Calculated properties

| Crystal | Space group | System | Method | Remark | Result |
|---|---|---|---|---|---|
| Y₄InS₃ | #139 | - | DFT-LDA | - | calculated E_gap 0.00 eV |
| Pt₂Ni | #139 | (001)-oriented surface, 11.0 Å film | PBEsol+DMFT | - | calculated E_gap 0.00 eV |
| Y₄ScGa₃C₄O₄ | #6 | - | r²SCAN | - | directional harmonic mean hole mass ⟨1/m_h*⟩⁻¹ 0.565 m_0; mixing enthalpy with respect to R-3m YScCO and R-3m YGaCO 11.5 meV/atom |
| Ta₈Zn | - | thin (110)-oriented layer, about 14 Å thick, with Nb for the outermost Ta | HISS | - | electron work function 4.89 eV |
| IrRh₇ | #225 | cobalt-on-iridium substitution, 1 in 4 | GGA-PBEsol | doubtful | net μ_spin per cell 1.866 μB |
| Ni3AgIn2 | P-6m2 | neutral Ag-on-Ni antisite, 36-atom cell | DFT-LDA | - | electronic DOS in a window of about ±0.4 eV centered on the Fermi energy 0.675 states/eV per atom |
| SrAuZn3 | I4mm | - | HSE | - | electronic DOS in a window of about ±0.2 eV centered on the Fermi energy 0.449 states/eV per atom |
| HgZn₂S₃ | #4 | (110)-oriented surface, 3.8 Å film | r2SCAN+D3(BJ) | - | CBM depth below vacuum 3.56 eV |
| MgCd₂HgSe₄ | #25 | neutral vacancy on the mercury sublattice, 32-atom cell, from the pure elements | PET-OMAD-S (machine-learned potential) | - | ΔE_f 2.39 eV |
| Fe₂Ge | #189 | (10-10)-oriented surface, 11.4 Å film | PET-OMat-S (machine-learned potential) | - | γ_surf 1.62 J/m^2 |
| La₂CuZn₄Al₃ | #115 | neutral vacancy on the zinc sublattice (site 3 of 3), 30-atom cell | SG4 | - | electronic DOS in a window of about ±0.4 eV centered on the Fermi energy 0.539 states/eV per atom |
| CsCl-type RhZn | - | (110)-oriented surface, 6.3 Å film | PBEsol+DMFT | - | calculated E_gap 0.00 eV |
| WO3 | Cc | - | GGA-PBEsol | doubtful | mean nearest-neighbor separation 1.818 Å; average distance from W to its 3 nearest neighbors 1.819 Å |
| Mg₃HfTi₂N₆ | #12 | neutral nitrogen interstitial, 48-atom cell | r2SCAN+rVV10 | - | net μ_spin per cell 1 μB; highest spin magnetic moment among all atomic sites 0.250 μB |
| NiTa2O6 | P42/mnm | P substituting for Ni, 1 in 4 | GGA-PBEsol | - | energy of substitution -0.26 eV |
| SrTiN₂ | #129 | (100)-oriented surface, 17.3 Å film | r2SCAN+SOC | - | CBM depth below vacuum 2.14 eV |